Computed values

compound & symmetry & method & remark & result \\
\hline
RbNaNpBr$_6$ & P$\bar{3}$1c & r2SCAN+U & - & formation energy -1.78 eV per atom \\
Zr$_2$AgGe$_2$ & P4/mbm & r²SCAN & - & mean Bader charge (Zr) 1.44 e; mean Bader charge (Ag) -0.57 e; mean Bader charge (Ge) -1.15 e \\
Y$_2$Bi$_4$S$_9$ & P$\bar{3}$c1 & r2SCAN+rVV10 & - & electrons per atom (filled shells, Y 4d) 1.7; electrons per atom (filled shells, Bi 6s) 2.0; band centre from the valence band top (filled shells, Bi 6s) -10.23 eV; electrons per atom (filled shells, Bi 6p) 2.1; electrons per atom (filled shells, S 3p) 4.7; band centre from the valence band top (filled shells, S 3p) -2.49 eV \\
rhombohedral LaK$_{2}$RbF$_{6}$ & R3 & r²SCAN & - & quadrupole coupling size (La) 25.1 MHz; highest NQR line (La) 5.38 MHz \\
CsTl$_2$CuCl$_5$ & I4/mcm & HSE & - & sizes of the largest moments within atomic spheres (Cu) 0.68 μB \\
YIn$_8$ & I4/mmm & r²SCAN & elastically unstable & density 7.24 g/cm³ \\
LaIrH$_6$ & R$\bar{3}$m & r²SCAN & - & volume 9.7 Å³ per atom \\
La$_3$Ni$_2$Sn$_3$ & Cmcm & r²SCAN & - & colour CIELAB (L*) 75; colour CIELAB (a*) 1; colour CIELAB (b*) -1; colour CIELAB (C*) 1 \\
Rb$_3$LaDy$_2$Te$_6$ & C2/m & r2SCAN+rVV10 & - & field gradient Vzz (La) 2.14 ×10²¹ V/m²; field gradient's asymmetry (La) 0.11; quadrupole coupling size (La) 10.7 MHz; highest NQR line (La) 2.28 MHz \\
Zr3FeCo8 & R3m & r²SCAN & - & states at the Fermi level 0.67 per eV per atom \\
W$_3$MoTe$_2$Se$_2$S$_4$ & P3m1 & r2SCAN+rVV10 & - & electrons per atom (filled shells, W 5d) 5.0; band centre from the Fermi level (filled shells, W 5d) -3.54 eV; electrons per atom (filled shells, Mo 4d) 5.1; band centre from the Fermi level (filled shells, Mo 4d) -4.18 eV; electrons per atom (filled shells, Te 5s) 1.8; band centre from the Fermi level (filled shells, Te 5s) -11.59 eV \\
PrBiCu2O2Se2 & P4mm & r²SCAN & - & formation energy -1.42 eV per atom \\
AuInCl4 & I-4 & r2SCAN+rVV10 & - & electron mass (in the ab plane) 0.43 m_e; electron mass (along c) 0.46 m_e \\
Na$_2$LiBr$_3$ & Immm & r2SCAN+rVV10 shifted to the HSE06 gap & - & refractive index at long wavelengths 1.73; electronic permittivity 2.99; refractive index at 589 nm 1.76; birefringence at long wavelengths 0.001; birefringence at 589 nm 0.001; Abbe number 37 \\
LaCmV2O8 & I-4m2 & r²SCAN & - & electron mass (in the ab plane) 1.3 m_e; electron mass (along c) 1.0 m_e \\
IrPdBi$_6$ & R$\bar{3}$ & r2SCAN+rVV10 & - & unscreened plasma energy of free electrons 4.34 eV; least unscreened plasma energy over polarisations 3.85 eV; lowest plasmon 15.49 eV; plasmonic quality −ε1/ε2 at 633 nm 0.71; sunlight absorbed by an opaque piece 28 %; daylight through a 10 nm film 18 % \\
Ba5Pt2Au5 & C2/m & r²SCAN & - & mean Bader basin volume (Ba) 27.5 Å³; mean Bader basin volume (Pt) 28.5 Å³; mean Bader basin volume (Au) 33.5 Å³ \\
BaSrMgCl$_6$ & P$\bar{3}$1c & r2SCAN+rVV10 & - & quadrupole coupling size (Sr) 22.9 MHz; highest NQR line (Sr) 3.82 MHz; field gradient Vzz (Mg) -0.055 ×10²¹ V/m²; field gradient's asymmetry (Mg) 0.00; quadrupole coupling size (Mg) 0.263 MHz; highest NQR line (Mg) 0.079 MHz \\
Y2Sc3 & R-3m & r²SCAN & - & volume 28.6 Å³ per atom \\
Ba2Ag3In5 & P-4m2 & r²SCAN & - & mean Bader basin volume (Ba) 29.1 Å³; mean Bader basin volume (Ag) 25.6 Å³; mean Bader basin volume (In) 28.8 Å³ \\
RbSmS$_4$ & P4/nbm & r2SCAN+rVV10 & - & volume 24.6 Å³ per atom \\
Au$_3$Bi & P6$_3$/mmc & r²SCAN & - & absorption of a small sphere in water (400 to 700 nm) 14 μm²/μm³; absorption of a small sphere in water (700 to 1350 nm) 3.4 μm²/μm³ \\
LaFe$_2$B$_6$ & Immm & r²SCAN & - & states at the Fermi level 0.29 per eV per atom \\
Y2Zr & I4/mmm & r²SCAN & - & electrons per atom (filled shells, Y 4d) 2.1; band centre from the Fermi level (filled shells, Y 4d) -1.13 eV; electrons per atom (filled shells, Zr 4d) 3.0; band centre from the Fermi level (filled shells, Zr 4d) -1.09 eV \\